MgZr₂Rh (P4mm); PBEsol; volume 19.2 Å³/atom
WSn₃S₃Se₅ (P3m1); HSE03; calculated electronic band gap 0.00 eV
β-BaZrF₆, +1.5% biaxial strain parallel to (001); PBEsol; wavenumber of the lowest-lying optical phonon at the Brillouin zone centre (negative if imaginary) 32.07 1/cm
Cs₂PbClI₅ (I4mm); HSE06; Γ-point frequency of the computational cell's topmost phonon branch 227.8 1/cm
TiMo₃S₆Te₂ (P3m1), +1.5% biaxial strain parallel to (0001); r²SCAN-L; density of states N(E) averaged over approximately E_F ± 0.4 eV 0.208 states/eV per atom
MnCuZn₆ (P4/mmm), -1% biaxial strain parallel to (001); r²SCAN; wavenumber of the lowest-lying optical phonon at the Brillouin zone centre (negative if imaginary) 100.8 1/cm
AlWN₃ (P2₁/m); MS0; formation energy -0.54 eV per atom
NaSnI₃ (Cmc2₁); LDA; volume 36.1 Å³/atom